Compound & Space group & Functional & Result \\
\hline
SiTeSe & Cc & r2SCAN with spin-orbit coupling & VBM spin splitting (r2SCAN) 28 meV; r2SCAN k-linear spin-splitting coefficient at the VBM 0.48 eV Å; Rashba contribution to the spin texture at the valence band edge (r2SCAN) 54 %; r²SCAN VB-edge uniaxial spin fraction 76 %; overall single-axis fraction of the VBM spin texture (r2SCAN) 76 % \\
Au$_{2}$BaO$_{2}$ & I4$_{1}$/amd & r2SCAN with spin-orbit coupling & VBM spin splitting (r2SCAN) 0.000 meV; r2SCAN k-linear spin-splitting coefficient at the VBM 0.00 eV Å; Rashba contribution to the spin texture at the valence band edge (r2SCAN) 0.00 %; CBM spin splitting (r2SCAN) 0.000 meV; CBM k-linear spin-splitting strength (r2SCAN+SOC) 0.00 eV Å \\
MgPb$_{2}$CaTe$_{2}$O$_{12}$ & P-3 & r2SCAN with spin-orbit coupling & VBM spin splitting (r2SCAN) 0.000 meV; Rashba spin-orbit coupling strength at the top of the valence band in r2SCAN 0.00 eV Å; CBM spin splitting (r2SCAN) 0.000 meV; Rashba coupling strength α$_{R}$ at the bottom of the conduction band in r2SCAN 0.00 eV Å; valence-band-edge valley splitting calculated with r²SCAN 0.000 meV \\